Simulation summary

* LuInO3 in R-3c: HSE calculated lowest direct bandgap 3.171 eV
* ZrHfO4 in P21/c, #14: HSE calculated lowest direct bandgap 5.414 eV